Calculated properties

* interfacial Ga in the Mo(110)/Ti-TiN(111) coincidence interface (Ti-terminated TiN), interfacial solute density of one atom per 0.98 nm², 14:13 surface cells in coincidence at 0.8°, TiN side strained by 0.2% and -2.7%: RPBE (remark: the same calculation in r2SCAN missed its lab check; an idealized interface, with no sites tried inside the TiN) effect of solute on work of separation, per solute atom, Rice-Wang (positive = cohesion-enhancing, negative = embrittling), TiN-side fracture surface carrying the solute -0.13 eV